* bare Mo(110), C atom (in C2H6NSi; bonded to 3 H and N; one of 2 alike) of reacted SiH3(NMe2) (split into C2H6NSi (on Mo) and 3 × H (on Mo)), coverage 0.89 per nm²: r²SCAN on r²SCAN+rVV10 geometries (remark: other products may be lower; the hole is probably overscreened in this small cell; a charge-transfer final state, so the main line may lie higher) final-state Bader charge of C, including the core-hole charge -0.73 e, ΔN_Bader of the adsorbate (core-hole state minus ground state, overestimates charge transfer) 0.60
* gallium monophosphide, Mg replacing Ga neighboring O replacing P (Mg_Ga–O_P), charge -2, Cs symmetry, local vibrational mode: the highest of 4: DFT (r2SCAN) harm. freq. 564 cm⁻¹, harmonic vibrational frequency (64-site supercell, single k-point) 561 cm⁻¹, ω_harm (¹⁶O→¹⁸O at defect O) 536 cm⁻¹
* AlN(101̄0) with 1 ML NH₂ atop surface Al and 1 ML H atop surface N (one per site), band of the rock of NH2 bonded to Al and Hf (mixed with the antisymmetric Al-N stretch of NH bonded to three Al; one mode per cell) at the reacting site after the step N-H* + N-Hf(NH2)3* → (N)2Hf(NH2)2* + NH3 (earlier: HfCl4 binds at N-H and loses Cl as HCl, then NH3 replaces the grafted group's Cl with NH2, releasing HCl (three times)), 0.9 nm² surface cell: r²SCAN+rVV10 (remark: not checked against measurements; the product may have lower forms) absolute IR intensity A per cell (E-field perpendicular to the surface) 0.0 km/mol
* cubic boron monoarsenide, Be replacing B neighboring the H interstitial (Be_B–Hᵢ), charge 0, Cs symmetry, local vibrational mode: the 3rd highest of 5: DFT (r2SCAN) (remark: may lie within the host's longitudinal optical band) harm. freq. 750 cm⁻¹, harmonic vibrational frequency (64-site supercell, single k-point) 756 cm⁻¹, harmonic LVM frequency ω after D-for-H substitution at the defect 745 cm⁻¹
* (101)-oriented alpha-cristobalite SiO₂ with 4.9 Q3 Si-OH surface sites per nm², band of the symmetric C-H stretch of CH3 bonded to Si (3 modes per cell) at the reacting site before the step O-SiMe3* + WF6 → O-WF5* + SiMe3F (earlier: SiMe3(NMe2) binds at O-H and loses NMe2 as HNMe2), 1.6 nm² surface cell: DFT-PBEsol mean internuclear distance r of the bonds taking part in the stretch 1.104 Å
* Al(CH₃)₂Cl* → Al(CH₃)Cl* + CH₃* step on a mixed Al/Sc-terminated Al₃Sc(111) slab carrying 3.0 co-adsorbed Cp per nm², supercell area of 2.03 nm²: r²SCAN+rVV10//rev-vdW-DF2 (remark: the same calculation in rev-vdW-DF2 missed its lab check on clean surfaces' barriers; the surface itself rearranges; may include a further rebuilding of the surface; the clean surface's cell may differ in width) transition-state destabilization relative to the clean surface, both energies referenced to the gas (positive = less stable) 1.01 eV
* CH₂CH* dissociation to CH₂C* + H* at the (100) surface of rhodium: harmonic transition-state theory on RPBE//rev-vdW-DF2 log10 of the forward rate coefficient in s⁻¹ at 200 °C 9.8, log10 of the forward rate coefficient in s⁻¹ at 300 °C 10.4, log10 of the forward rate coefficient in s⁻¹ at 400 °C 10.9, common logarithm of the rate constant of the back reaction in s⁻¹ per site, at 300 °C and unit coverages 6.1
* monoclinic hafnium(IV) oxide, Sr replacing Hf neighboring Ta replacing Hf (Sr_Hf–Ta_Hf), charge 0, spin 1/2, about C1 symmetry, nucleus: Ta with 7 O at 1.86 to 2.23 Å, part of the defect, 3.87 Å from the atom with the most spin: hybrid DFT (HSE06) (remark: transition-metal guests' couplings missed their lab check; the PAW potential made test molecules' isotropic parts too large; the isotropic part lacks core polarization; in a test radical the isotropic part was over 25% off the all-electron value) smallest-magnitude principal value of the ¹⁸¹Ta hyperfine coupling tensor -0.13 MHz, A(¹⁸¹Ta) principal component (intermediate in magnitude) -0.45 MHz, ¹⁸¹Ta A-tensor principal component with the largest absolute value -0.49 MHz
* SiOC(CH3)(CHC(CH3)(O)) adsorbed on Sc/Si-terminated ScSi(010) (axes c < a < b): rev-vdW-DF2 net QTAIM charge on the adsorbate -1.88 e, ΔΦ_ads at an area of 1.16 nm² per adsorbate 0.55 eV, maximum harmonic vibrational wavenumber of the adsorbate 3042 cm⁻¹
* zinc-blende CdTe (F-43m), P on Te's site, in its lowest form at each charge: hybrid DFT (HSE06) (remark: not checked against measurements) diagonal component of the isotropic elastic dipole tensor, P11 = P22 = P33 (charge state -1, EF at VBM, positive for lattice expansion) -5.7 eV
* N vacancy near the heterointerface of Al₀.₂₅Ga₀.₇₅N grown pseudomorphically on GaN(0001), 4.2 Å into the GaN from interface 1, the Ga face, (0001), of GaN against Al0.25Ga0.75N, total charge +2, reaction: H in the N vacancy → the vacancy + H on a nearby anion: HISS + transition-state theory with a kT/h prefactor (remark: one path at one site in one model; not checked against measurements) log10 of the zero-point-energy-corrected forward reaction frequency in Hz (s⁻¹) at 125 °C -21.0, log10 of the zero-point-energy-corrected forward reaction frequency in Hz (s⁻¹) at 400 °C -6.9
* the reaction SiH2Cl2* → SiHCl2* + H* on Si-terminated C54-TiSi2(111) precovered with 3.9 (Cp) per nm², 1.82 nm² cell: harmonic transition-state theory on RPBE//rev-vdW-DF2 (remark: the layer has a lower arrangement that the search missed; the barrier may be too high, as the path starts above the reactants' lowest state; the surface itself rearranges; the layer rearranges into a higher form than its reference, and a lower one may exist; the saddle is mainly another motion than the bond's breaking) log10 of the reactive sticking coefficient at 300 °C, neglecting site blocking by the layer -22.8